First-principles data

Rb2HgSe2(021) slab (Pbam) by band alignment in G0W0 (on r²SCAN's bands) (remark: about 0.8 eV less on a face of like energy) → G0W0 ionization potential of the most stable surface 5.79 eV, electron affinity from one-shot GW 2.18 eV
Hf2Se3S3(001) slab (Pm) by band alignment in G0W0 (on r²SCAN's bands) (remark: from the mean of two unlike faces) → G0W0 ionization potential of the most stable surface 6.23 eV, electron affinity from one-shot GW 4.58 eV
Li4Ta3NbO12(10-10) slab (R3) by band alignment in G0W0 (on r²SCAN's bands) (remark: from the mean of two faces 0.4 eV apart) → G0W0 ionization potential of the most stable surface 9.21 eV, electron affinity from one-shot GW 3.55 eV
MgGa2GeN4(110) slab (Pmn2_1) by band alignment in G0W0 (on r²SCAN's bands) (remark: about 0.6 eV more on a face of like energy) → G0W0 ionization potential of the most stable surface 6.58 eV, electron affinity from one-shot GW 2.58 eV
NaHoHf2O6(100) slab (Imm2) by band alignment in G0W0 (on r²SCAN's bands) (remark: a learned potential puts a cut that couldn't be used 0.17 J/m² lower; the crystal distorts in a learned potential; 4f levels left out) → G0W0 ionization potential of the most stable surface 8.06 eV, electron affinity χ of the lowest-energy surface from G_0W_0 1.35 eV
K2DyCl5(011) slab (Pnma) by band alignment in G0W0 (on r²SCAN's bands) (remark: about 0.7 eV more on a face of like energy; 4f levels left out) → G0W0 ionization potential of the most stable surface 8.80 eV, electron affinity χ of the lowest-energy surface from G_0W_0 0.50 eV
tetragonal Y2Ge2O7(001) slab by G0W0 from r²SCAN, with the vacuum from r²SCAN → G0W0 ionization potential of the most stable surface 7.96 eV, electron affinity χ of the lowest-energy surface from G_0W_0 1.26 eV
KBaPO4(101) slab (Pnma) by band alignment in G0W0 (on r²SCAN's bands) (remark: about 1.2 eV less on a face of like energy) → G0W0 ionization potential of the most stable surface 7.79 eV, electron affinity from one-shot GW -0.58 eV
MgGaO(BO3) (Pnma), (210) surface by band alignment in G0W0 (on r²SCAN's bands) → G0W0 ionization potential of the most stable surface 8.56 eV, electron affinity χ of the lowest-energy surface from G_0W_0 1.96 eV
Mg2CdS3(110) slab (Cmc2_1) by band alignment in G0W0 (on r²SCAN's bands) → G0W0 ionization potential of the most stable surface 7.98 eV, electron affinity from one-shot GW 3.52 eV
Ba2WO5 (Pnma), (001) surface by band alignment in G0W0 (on r²SCAN's bands) → G0W0 ionization potential of the most stable surface 5.05 eV, electron affinity χ of the lowest-energy surface from G_0W_0 0.35 eV
two-layer pseudowollastonite (CaSiO3), (10-1) face by band alignment in G0W0 (on r²SCAN's bands) → G0W0 ionization potential of the most stable surface 9.68 eV, electron affinity χ of the lowest-energy surface from G_0W_0 1.71 eV